Calculated properties

formula & symmetry & system & method & remark & surface energy γ [J/m2] \\
\hline
TiN (001) & - & slab thickness = 14.9 Å & WC & doubtful: it includes the strain energy of another functional's geometry & 1.58 \\
BaScO$_{2}$I (100) & Cmcm, #63 & slab thickness = 12.1 Å & SevenNet-l3i5+D3(BJ) (machine-learned potential) & - & 1.01 \\